Calculated properties

* α-LiFeO2-type LiInO2, P = 10 GPa: rSCAN (remark: doubtful) hole conductivity effective mass (directional harmonic mean) 0.829 m₀